Simulation summary

crystal  method  remark  thermochemical threshold Eth(0 K) [eV]
gas-phase dissociative ionization e⁻ + Ga(EtCp) → Ga + EtCp⁺ + 2 e⁻  r2SCAN-D4//ωB97X-D3(BJ)  not checked against measurements; a ground state's spin is unsure  11.24
electron-impact polar dissociation of PbO gas to O⁻ + Pb⁺  PBE0-D3(BJ)//ωB97X-D3(BJ)  not checked against measurements  9.49